First-principles data

| Crystal | Case | Functional | Remark | I 3d5/2 BE shift, initial-state part (reference: I bonded to Sb in gas-phase SbI$_{3}$) [eV] |
|---|---|---|---|---|
| α-cristobalite SiO2(101) with 4.9 single silanols per nm² | I atom (in I2Sb; bonded to Sb; one of 2 alike) of the adsorbed product of the step O-H* + SbI3 → O-SbI2* + HI, coverage 0.61 per nm² | r2SCAN ΔSCF on r2SCAN+rVV10 geometries | not checked against measurements; the product may have lower forms | -0.25 |